First-principles data

HSE06-D3(BJ)//r2SCAN+rVV10 predicts that the reaction O-SiHCl2* + OH → O-SiCl2* + H2O (hydrogen abstraction by a radical; following O-H* + SiHCl3 → O-SiHCl2* + HCl; the grafted Si is bonded to one O of the surface) on (101) surface of α-cristobalite SiO<sub>2</sub> with 4.9 Q³ silanols per nm² (lateral cell size 1.63 nm²) has a theoretical pre-reaction bandgap of the thin slab with surface states included of 7.79 eV, a pre-reaction HOMO level of the slab relative to E<sub>vac</sub> of -9.00 eV, an E<sub>LUMO</sub> of the slab vs. vacuum (before the step) of -1.21 eV, a theoretical thin-slab E<sub>g</sub> including surface states after reaction and desorption of any gaseous byproduct of 3.08 eV, a highest occupied level of the slab relative to the vacuum level after the reaction and removal of any gaseous product of -6.79 eV and a slab LUMO energy relative to vacuum after the reaction step (any gaseous product removed) of -3.71 eV.

HSE06-D3(BJ)//r2SCAN+rVV10 gives the etch step (*Si)3Si• + IF5(g) → (*Si)3SiF + IF4(g) (the dangling bond taking F from IF5) on H-terminated Si(111) (one H per surface Si atom) (1.15 nm² slab model) (remark: its k-points omit Γ, so the gap may be too wide) a theoretical pre-reaction bandgap of the thin slab with surface states of 1.49 eV, an E<sub>HOMO</sub> (slab, before reaction, vs. vacuum) of -5.30 eV, an energy of the lowest unoccupied state of the initial slab, referenced to vacuum of -3.80 eV, a theoretical band gap of the thin slab at the transition state, including surface states of 1.10 eV, a theoretical E<sub>g</sub> (thin slab with surface states, after the step, any gaseous product desorbed) of 1.84 eV and a highest occupied energy level of the slab relative to vacuum after the reaction step and removal of any gaseous product of -5.50 eV.